Calculated properties

Calculations on La incorporated on the Al sublattice complexed with La incorporated on the Al sublattice (LaAl–LaAl) in alpha-Al$_{2}$O$_{3}$ (charge -1, spin 1/2, about C1 symmetry, nucleus: La with 9 O at 2.17 to 3.02 Å, part of the defect, 3.29 Å from the atom with the most spin) with r2SCAN on HSE06 geometries (remark: hardly checked against measurements for such a metal; the orbital term is left out, and may be large; the isotropic part lacks core polarization) yield an isotropic ¹³⁹La hyperfine coupling a of 304 MHz and an axial ¹³⁹La hyperfine coupling b (A∥ = a + 2b) of 29.7 MHz.
With HSE06, we obtain for Ag on Si's site in 4H-SiC (space group P63mc) (4H polytype, charge 0, spin 3/2, on the hexagonal site of Si, about C3v symmetry, nucleus: Si with 4 C at 1.85 to 1.89 Å, 3.13 Å from the atom with the most spin, mean of 3 alike) (remark: the isotropic part lacks core polarization) a principal ²⁹Si hyperfine value (smallest in size) of 4.71 MHz, a principal ²⁹Si hyperfine value (middle in size) of 5.62 MHz and a principal ²⁹Si hyperfine value (largest in size) of 5.67 MHz.
With r2SCAN on r2SCAN+rVV10 geometries, we obtain for a surface O atom (bonded to H, and to B of the adsorbate; donating an H bond to O; 0.5 Å above the adsorbate-free surface's top heavy atom) beside reacted BCl3 (split into BCl2HO (with OH from the slab, with no bond to the surface) and Cl (on Ge)) on OH/H-terminated Ge(100)-(2×1) (one of each per dimer, all OH on the same side of the dimer row) (adsorbed at an areal density of 0.78/nm²) (remark: other products may be lower) a Bader charge of O (ground state) of -1.49 e and a Bader charge of O (with the core hole, counting its charge) of -0.98 e.
Calculations on the reaction SiH$_{2}$I$_{2}$* → SiHI$_{2}$* + H* on Si-terminated IrSi(011) (axes b < a < c) precovered with 5.1 F per nm² (cell cross-section 1.57 nm^2) with r2SCAN+rVV10//rev-vdW-DF2 (remark: the same calculation in rev-vdW-DF2 missed its lab check on clean surfaces' barriers; it may split as it lands; the saddle is mainly another motion than the bond's breaking) yield an activation barrier from the adsorbed reactant of 0.07 eV.